When the band of the symmetric Ga-C stretch of CH3 bonded to Ga (one mode per cell) at the reacting site after the step GaMe3 → GaMe2* + Me* on adsorbate-free Ir(111) (in-plane cell area of 1.0 nm²) is calculated with PBEsol (remark: the product may have lower forms), the mean length of the bonds involved in the stretch is 1.986 Å.
When one impact of a neutral 50 eV Ar atom on (101) face of α-cristobalite SiO$_{2}$, hydroxylated with 4.9 single silanols per nm², then loaded with 4.9 HCl per nm² (incident along the normal, aimed at a point 0.1 Å from the highest Si atom, on a line that passes 1.42 Å from Cl 2.3 Å above the top and 0.07 Å from H 0.8 Å above the top, slab at 0 K, at the moment of the greatest force on the projectile) is calculated with r²SCAN molecular dynamics (remark: one trajectory, not a mean), the force acting on the projectile is 31.6 eV/Å, the d(projectile–nearest O) is 1.60 Å, the projectile depth d below the host's uppermost atom (d < 0 above it) is -1.32 Å and the projectile kinetic energy is 21.75 eV.
We ran ωB97M-V/C-PCM//B3LYP-D4 with no outer waters and a literature proton hydration energy on the aqueous equilibrium [Sc(C2H5NO2)(OH)(H2O)4]²⁺ ⇌ [Sc(C2H4NO2)(OH)(H2O)4]⁺ + H⁺ (ligand, in any protonation state: glycinate) (remark: the same calculation in ωB97M-V/SMD missed its lab check) and found that its pKa value at 25 °C is 0.6.
We ran r²SCAN+rVV10 on a top Zr atom (originally bonded to 6 F; already out on the surface, 6.4 Å from its lattice site) carrying 2 THF on F-terminated m-ZrO$_{2}$($\bar{1}$11) (18.0 F nm⁻²) (1.33 nm² supercell with the surface rebuilt) (remark: the surface has many rebuilt forms, and lower ones may exist; the surface is metastable, as it has a lower form) and found that its q$_{Bader}$(Zr) is 2.84 e, its sum of the Bader charges of the ligands is 0.24 e, its Δz(Zr), outward positive is -0.08 Å, its minimum Zr-surface bond length is 2.15 Å and its number of unbroken bonds between the Zr atom and the surface is 3.
When Mo-site Ga in free-standing 2H-MoTe$_{2}$ single layer is calculated with HSE06 (remark: such values missed their lab check), the charge-state transition level (−/2−) referenced to the VBM is 1.38 eV, the charge-state transition level (−/2−) under the CBM is 0.18 eV and the (-1/-2) transition level referenced to vacuum is -3.83 eV.
We ran r²SCAN+rVV10 on the short-circuited Ru(0001)/Pca2_1-Hf$_{0.5}$Zr$_{0.5}$O$_{2}$(111)/Ru(0001) heterostructure (6 cation planes thick, ordered alloy, hcp Ru strained to fit the film, abrupt single-domain model, polarization counted from cubic fluorite, with Hf in place of all the outermost cations at its top interface, polarized toward the top interface) (remark: not checked against measurements) and found that its bulk-normalized out-of-plane polarization at the film's midplane is 105 %.
We ran r²SCAN+rVV10 on the reaction WF6 → WF5* + F* (dissociative adsorption) on monolayer MoS2, with one top S in 16 missing (A = 1.40 nm² per surface cell) (remark: not checked against measurements) and found that its E$_{ads}$ of the unreacted molecule (negative = bound) is -0.33 eV and its product energy referenced to the separated reactants is 0.25 eV.
When an isolated slab with 8 metal-atom layers built from bulk ferroelectric Pca21 HfO$_{2}$ in the (101) orientation (c as the polar axis, H⁺ adsorbed on the negative surface and O exchanged for N on the positive surface, 1 of each per cell of area 36 Å²) is calculated with PBEsol on r²SCAN+rVV10 geometries (remark: not checked against measurements; the bare film is only metastable), the reaction energy per pair of surface charges added to the bare film, consuming NH$_{3}$ and releasing H$_{2}$O (negative = favorable) is -0.115 eV.